When the reaction AlH3(NMe3) → AlH3* + NMe3* (AlH3(NMe3) = trihydrido(trimethylamine)aluminium) at a full inhibitor layer of butanethiol (bound by BuSH → C4H9S* + ½ H2; 6.1 per nm²) on bare Cu(111) (1.48 nm² cell) is calculated with rev-vdW-DF2//r2SCAN+rVV10 (remark: not checked against measurements; a higher saddle may lie on the way; an unconfirmed saddle; includes a rearrangement of the surface; other bonds change too; the inhibitors move aside, over an unknown barrier), the transition-state energy relative to the separated reactants is 2.14 eV, the activation barrier from the adsorbed state is 2.41 eV and the shift of the transition-state energy by the inhibitor, inhibited less uninhibited surface, each at its best site is 2.91 eV. We ran r2SCAN+rVV10 on the reaction SiH3(NiPr2) → SiH2(NiPr2)* + H* (SiH3(NiPr2) = (diisopropylamino)silane) at a full inhibitor layer of butanethiol (bound by BuSH → C4H9S* + ½ H2; 6.1 per nm²) on clean W(110) (slab cell with a surface area of 1.48 nm²) (remark: not checked against measurements; from a constrained structure, not a true saddle) and found that its transition-state energy relative to the separated reactants is 5.30 eV and its activation barrier from the adsorbed state is 5.67 eV. When the reaction [C6H6N]* + CoCp2 → C5H5* + [C6H6N]Co(C5H5)* (CoCp2 = bis(cyclopentadienyl)cobalt) at a full inhibitor layer of aniline (bound by aniline → C6H6N* + ½ H2; 1.9 per nm²) on clean Ru(0001) (slab cell with a surface area of 1.57 nm²) is calculated with r2SCAN+rVV10 (remark: not checked against measurements), the transition-state energy relative to the separated reactants is -0.65 eV, the activation barrier from the adsorbed state is 0.35 eV and the ΔE_r for forming the adsorbed products from the non-interacting reactants is -1.04 eV. When the reaction Si(OH)(OtBu)3 → Si(OtBu)3* + OH* (Si(OH)(OtBu)3 = tris(tert-butoxy)(hydroxy)silane) at a full inhibitor layer of aniline (bound by aniline → C6H6N* + ½ H2; 2.6 per nm²) on clean Mo(110) (slab cell with a surface area of 1.54 nm²) is calculated with optB88-vdW//r2SCAN+rVV10 (remark: not checked against measurements; an unconfirmed saddle; the inhibitors move aside, over an unknown barrier), the transition-state energy relative to the separated reactants is 2.23 eV, the activation barrier from the adsorbed state is 3.40 eV and the shift of the transition-state energy by the inhibitor, inhibited less uninhibited surface, each at its best site is 3.94 eV. We ran HSE06-D3(BJ)//r2SCAN+rVV10 on the reaction HfCl4 → HfCl3* + Cl* at a full inhibitor layer of benzoic acid (bound by PhCOOH + OH* → C7H5O2* + H2O; 5.0 per nm²) on amorphous HfO2 film surface with an areal OH density of 6.7/nm² (slab cell with a surface area of 1.19 nm²) (remark: not checked against measurements; a higher saddle may lie on the way; one patch of a glass that a learned potential made) and found that its transition-state energy relative to the separated reactants is 2.02 eV, its activation barrier from the adsorbed state is 2.56 eV and its shift of the transition-state energy by the inhibitor, inhibited less uninhibited surface, each at its best site is 4.39 eV. When the reaction RuO4 → RuO3* + O* at a full inhibitor layer of methanethiol (bound by MeSH → CH3S* + ½ H2; 6.2 per nm²) on clean TiN (100) facet (slab cell with a surface area of 1.78 nm²) is calculated with rev-vdW-DF2//r2SCAN+rVV10 (remark: not checked against measurements; from a constrained structure, not a true saddle; includes a rearrangement of the surface), the transition-state energy relative to the separated reactants is -4.09 eV and the shift of the transition-state energy by the inhibitor, inhibited less uninhibited surface, each at its best site is 1.53 eV. We ran r2SCAN+rVV10 on the reaction N-H* + Ru(tmm)(CO)3 → N-Ru(CO)3(tmm·H)* (Ru(tmm)(CO)3 = tricarbonyl(trimethylenemethane)ruthenium) at a full inhibitor layer of octylphosphonic acid (bound by OctPO3H2 + NH2* → PC8H18O3* + NH3; 4.3 per nm²), less one molecule per cell, on amorphous Si3N4 with 4.3×10¹⁴ cm⁻² NH2 and 4.3×10¹⁴ cm⁻² NH (slab cell with a surface area of 1.16 nm²) (remark: not checked against measurements; a lower path may exist; energies may be too low, as the slab itself rearranged; from a constrained structure, not a true saddle; its edge-sharing tetrahedra may be unusually reactive; one patch of a glass that a learned potential made; the reference layer relaxed to a lower form; the slab has a lower form) and found that its transition-state energy relative to the separated reactants is 5.08 eV, its activation barrier from the adsorbed state is 5.78 eV and its shift of the transition-state energy by the inhibitor, inhibited less uninhibited surface, each at its best site is 4.71 eV. We ran rev-vdW-DF2//r2SCAN+rVV10 on the reaction O-[C3H9Si]* + Ir(MeCp)(chd) → O-Ir(chd)* + [C3H9Si]MeCp (Ir(MeCp)(chd) = (1,3-cyclohexadiene)(methylcyclopentadienyl)iridium) at a full inhibitor layer of (dimethylamino)trimethylsilane (bound by SiMe3(NMe2) + H* → SiC3H9* + C2H7N; 2.8 per nm²) on amorphous SiO2 film surface with an areal OH density of 4.1/nm² (slab cell with a surface area of 1.45 nm²) (remark: not checked against measurements; from a constrained structure, not a true saddle; one patch of a glass that a learned potential made; the slab has a lower form) and found that its transition-state energy relative to the separated reactants is 3.96 eV and its activation barrier from the adsorbed state is 4.49 eV. We ran optB88-vdW//r2SCAN+rVV10 on the reaction [C6H5N]H* + Ru(EtCp)2 → [C6H5N]Ru(EtCp)* + EtCpH (Ru(EtCp)2 = bis(ethylcyclopentadienyl)ruthenium) at a full inhibitor layer of aniline (bound by aniline → C6H6N* + H*; 2.7 per nm²) on clean NiSi(010) (Pnma setting, b the shortest axis) (slab cell with a surface area of 1.13 nm²) (remark: not checked against measurements; from a constrained structure, not a true saddle; other bonds change too; the slab has a lower form) and found that its transition-state energy relative to the separated reactants is 2.36 eV and its activation barrier from the adsorbed state is 3.59 eV.